Computed values

When the (111) surface of K2LiGdH6 in Fm-3m is calculated with r2SCAN+rVV10 (remark: perhaps lowered by a distortion), the surface energy is 0.37 J/m2.